Cu3AsSe3S (space group Cm) by r2SCAN meta-GGA → volume 21 Å³ per atom
Sc2Ti3Ge4 (space group P21/c), (001) surface by r2SCAN meta-GGA → surface energy 1.7 J/m²
MoLaO₃ (space group Pnma, #62), temperature: 300 by HSE06 hybrid DFT (remark: without scattering by spins) → lattice thermal conductivity in its best direction at 300 K by the Boltzmann equation in HSE06 5.55 W/(m K), mean lattice thermal conductivity with one isotope of each element at 300 K by the Boltzmann equation in HSE06 5.26 W/(m K), lattice thermal conductivity along a at 300 K by the Boltzmann equation in HSE06 5.23 W/(m K), lattice thermal conductivity along b at 300 K by the Boltzmann equation in HSE06 4.85 W/(m K), lattice thermal conductivity along c at 300 K by the Boltzmann equation in HSE06 5.55 W/(m K)
IrFeSrO₆ (space group P312, #149) by r2SCAN meta-GGA → net magnetic moment 0.0 μB per atom